Simulation summary

Q: What does ωB97M-V/SMD//B3LYP-D4 give for the aqueous cleavage of the Cd-Te bond of Cd(OH)(H2O)2-TeH (a cluster model of CdTe) by HF (3 further explicit waters, etchant at 1 mol/L, a path on which the metal first binds the new group) (remark: this method missed its lab check; the metal has fewer neighbors than in many solids, so may react far more easily than its film; the metal may hold too few waters; ωB97M-V's barriers on metals are below measured ones)?
A: The gas-phase electronic term ΔE‡_gas of the Gibbs energy of activation at 25 °C is 98.0 kJ mol⁻¹, the continuum solvation contribution to the Gibbs energy of activation at 25 °C is -29.0 kJ mol⁻¹, the zero-point correction to the Gibbs free energy barrier at 25 °C is -4.4 kJ mol⁻¹, the finite-temperature enthalpy correction to the Gibbs free energy barrier (without ZPVE) at 25 °C is -0.4 kJ mol⁻¹ and the ΔG‡ − ΔH‡ at 25 °C (entropic term, −TΔS‡) is 1.5 kJ mol⁻¹.

Task: estimate the ωB97M-V/SMD//B3LYP-D4 result for scission of the In-O linkage in In(OH)₂(H₂O)-OSn(OH)₃, a cluster model for an oxide containing In, Ga, Zn or Sn such as IGZO or ITO, by H₃PO₄ in water (3 additional explicit H₂O, etchant at 1 mol L⁻¹, path starting with binding of the new group at the metal center) (remark: this method missed its lab check; the metal has fewer neighbors than in many solids, so may react far more easily than its film; the metal may hold too few waters; ωB97M-V's barriers on metals are below measured ones; forms with a further bridge, which can be much lower, were left out).
Answer: gas-phase electronic term ΔE‡_gas of the Gibbs energy of activation at 25 °C -136.4 kJ mol⁻¹, zero-point correction to the Gibbs free energy barrier at 25 °C -4.0 kJ mol⁻¹, finite-temperature enthalpy correction to the Gibbs free energy barrier (without ZPVE) at 25 °C -1.8 kJ mol⁻¹ and ΔG‡ − ΔH‡ at 25 °C (entropic term, −TΔS‡) 2.7 kJ mol⁻¹

Q: What does ωB97M-V/SMD//B3LYP-D4 give for Hf–O bond cleavage in HfF₃-OHf(OH)₃ (a cluster model of HfO₂) by HF₂⁻ in aqueous solution (3 additional explicit H₂O, etchant at 1 mol L⁻¹, path starting with binding of the new group at the metal center) (remark: this method missed its lab check; the metal has fewer neighbors than in many solids, so may react far more easily than its film; the metal may hold too few waters; ωB97M-V's barriers on metals are below measured ones; forms with a further bridge, which can be much lower, were left out)?
A: The gas-phase electronic term ΔE‡_gas of the Gibbs energy of activation at 25 °C is 71.6 kJ mol⁻¹, the continuum solvation contribution to the Gibbs energy of activation at 25 °C is -20.1 kJ mol⁻¹, the zero-point correction to the Gibbs free energy barrier at 25 °C is -0.2 kJ mol⁻¹, the finite-temperature enthalpy correction to the Gibbs free energy barrier (without ZPVE) at 25 °C is -2.9 kJ mol⁻¹ and the ΔG‡ − ΔH‡ at 25 °C (entropic term, −TΔS‡) is 8.0 kJ mol⁻¹.

Task: estimate the ωB97M-V/SMD//B3LYP-D4 result for the aqueous cleavage of the Ti-N bond of Ti(OH)3-NHTi(OH)3 (a cluster model of the oxidised surface of a nitride of Ti) by acetic acid (3 additional explicit H₂O, etchant at 1 mol L⁻¹, path starting with binding of the new group at the metal center) (remark: this method missed its lab check; the metal has fewer neighbors than in many solids, so may react far more easily than its film; the metal may hold too few waters; ωB97M-V's barriers on metals are below measured ones; forms with a further bridge, which can be much lower, were left out).
Answer: gas-phase electronic term ΔE‡_gas of the Gibbs energy of activation at 25 °C -26.7 kJ mol⁻¹, continuum solvation contribution to the Gibbs energy of activation at 25 °C 46.9 kJ mol⁻¹, zero-point correction to the Gibbs free energy barrier at 25 °C 1.7 kJ mol⁻¹, finite-temperature enthalpy correction to the Gibbs free energy barrier (without ZPVE) at 25 °C -3.6 kJ mol⁻¹ and ΔG‡ − ΔH‡ at 25 °C (entropic term, −TΔS‡) 7.3 kJ mol⁻¹

Q: What does ωB97M-V/SMD//B3LYP-D4 give for the aqueous cleavage of the Si-As bond of SiH2(OH)-AsH2 (a cluster model of arsenic-doped silicon) by HF with H3O⁺ (3 further explicit waters, etchant at 1 mol/L, its parts already together, associative path) (remark: this method missed its lab check)?
A: The gas-phase electronic term ΔE‡_gas of the Gibbs energy of activation at 25 °C is -16.6 kJ mol⁻¹, the continuum solvation contribution to the Gibbs energy of activation at 25 °C is 9.9 kJ mol⁻¹, the zero-point correction to the Gibbs free energy barrier at 25 °C is 7.1 kJ mol⁻¹, the finite-temperature enthalpy correction to the Gibbs free energy barrier (without ZPVE) at 25 °C is -0.4 kJ mol⁻¹ and the ΔG‡ − ΔH‡ at 25 °C (entropic term, −TΔS‡) is 53.0 kJ mol⁻¹.

Q: What does ωB97M-V/SMD//B3LYP-D4 give for Si–Ge bond cleavage in SiH(GeH₃)F-GeH₃ (a cluster model of SiGe) by OH⁻ in aqueous solution (associative pathway, 3 additional explicit waters, etchant concentration 1 mol/L) (remark: this method missed its lab check; ωB97M-V's barriers for Ge and SiGe are far above those from measured etch rates)?
A: The gas-phase electronic term ΔE‡_gas of the Gibbs energy of activation at 25 °C is -61.7 kJ mol⁻¹, the continuum solvation contribution to the Gibbs energy of activation at 25 °C is 37.4 kJ mol⁻¹, the zero-point correction to the Gibbs free energy barrier at 25 °C is 1.5 kJ mol⁻¹ and the finite-temperature enthalpy correction to the Gibbs free energy barrier (without ZPVE) at 25 °C is -1.8 kJ mol⁻¹.

Task: estimate the ωB97M-V/SMD//B3LYP-D4 result for aqueous Si-Ge scission with F⁻ as the etching species (SiH₂(GeH₃)-GeH₃ cluster for SiGe) (no additional explicit H2O molecules, 1 mol/L etchant, associative route) (remark: this method missed its lab check; rough, as its top isn't a saddle; with so few waters the barrier may be far off; ωB97M-V's barriers for Ge and SiGe are far above those from measured etch rates).
Answer: gas-phase electronic term ΔE‡_gas of the Gibbs energy of activation at 25 °C 63.6 kJ mol⁻¹, continuum solvation contribution to the Gibbs energy of activation at 25 °C -32.7 kJ mol⁻¹, zero-point correction to the Gibbs free energy barrier at 25 °C -3.7 kJ mol⁻¹, finite-temperature enthalpy correction to the Gibbs free energy barrier (without ZPVE) at 25 °C 0.0 kJ mol⁻¹ and ΔG‡ − ΔH‡ at 25 °C (entropic term, −TΔS‡) -2.7 kJ mol⁻¹

Task: estimate the ωB97M-V/SMD//B3LYP-D4 result for the aqueous cleavage of the Si-C bond of Si(OH)F2-CH3 (a cluster model of a low-k organosilicate) by water (helped by ethylenediamine) (3 further explicit waters, etchant at 1 mol/L, associative path) (remark: this method missed its lab check).
Answer: gas-phase electronic term ΔE‡_gas of the Gibbs energy of activation at 25 °C 127.8 kJ mol⁻¹, continuum solvation contribution to the Gibbs energy of activation at 25 °C 26.3 kJ mol⁻¹, zero-point correction to the Gibbs free energy barrier at 25 °C -12.9 kJ mol⁻¹, finite-temperature enthalpy correction to the Gibbs free energy barrier (without ZPVE) at 25 °C -2.1 kJ mol⁻¹ and ΔG‡ − ΔH‡ at 25 °C (entropic term, −TΔS‡) 4.3 kJ mol⁻¹